First-principles data

Crystal & Symmetry & Method & Aggregate shear-wave velocity V_S [km s⁻¹] & Debye characteristic temperature from elastic data [K] \\
\hline
In5AlAsP5 & R3 & PET-OMAD-S (machine-learned potential) & 2.552 & 290.4 \\